Calculated properties

initially bare Mo(110), then modified (added H: 14.3 per nm²), recoil ejection of Mo from the surface, kick along the outward normal to the Mo atom, which has 10 Mo-Mo and 3 Mo-H bonds to the surface and lies 1.08 Å below the highest atom, 0.84 nm² cell at 0 K, one trajectory after a recoil of 8.582 eV / r2SCAN molecular dynamics / rise of the Mo (at 134.97 fs) 3.51 Å / rise of the Mo (at 176.77 fs) 4.00 Å